Calculated properties

We ran r2SCAN+rVV10 on a ferroelectric Pca2_1 Hf0.5Zr0.5O2(001) film sandwiched between O-terminated RuO2(100) electrodes under short-circuit conditions (8 cation planes thick, ordered alloy, rutile RuO2 strained to fit the film, abrupt single-domain model, polarization counted from cubic fluorite, with 1/2 O removed and 1/2 N added for each outermost cation at its top interface, polarized toward the top interface, at the interface that the polarization points away from) (remark: not checked against measurements; an electrode reconstructed; the film became distorted at an interface; the film reconstructed here) and found that its number of contacts per unit area between film Zr and electrode O atoms is 5.0 per nm², its closest Zr(film)···O(electrode) contact is 2.12 angstrom, its mean contact distance d(Zr_film–O_electrode) is 2.32 angstrom, its number of contacts per unit area between film Zr and electrode Ru atoms is 7.6 per nm², its closest Zr(film)···Ru(electrode) contact is 2.92 angstrom and its mean contact distance d(Zr_film–Ru_electrode) is 3.36 angstrom.